formula  space group  method  lowest optical-branch frequency at the BZ center (negative for an imaginary mode) [cm⁻¹]
orthorhombic O₂Se  Ama2  GGA-PBEsol  109.2
rhombohedral CuPdSr₂  R3m  HSE12  70.72